HfNb2P [Cmcm], (010) surface, 4.9 Å film by HSE => work function 3.74 eV
Ti$_{6}$CBi$_{2}$ (101) surface [I4/mmm], 14.5 Å film by HSE => work function 4.00 eV